DFT results

Sn3GeS5Se3, sheet by PET-OMat-S+D3(BJ) (machine-learned potential) -> mixing enthalpy ΔH_mix with respect to Sn4S5Se3 and Ge4S5Se3 in the same 2D structure 9.781 meV atom⁻¹
Sn2Ge2S5Se3, sheet by PET-OMat-S+D3(BJ) (machine-learned potential) -> mixing enthalpy ΔH_mix with respect to Sn4S5Se3 and Ge4S5Se3 in the same 2D structure 19.06 meV atom⁻¹